Computed values

| crystal | case | functional | remark | segregation energy from substitutional solution in bulk tungsten (negative when the solute is bound) [eV] |
|---|---|---|---|---|
| Cu at the Σ5 (210)[001] symmetric tilt grain boundary in bcc W | substituting on the most open W site, one solute atom per 0.90 nm² | r²SCAN | this method missed its lab check | -0.39 |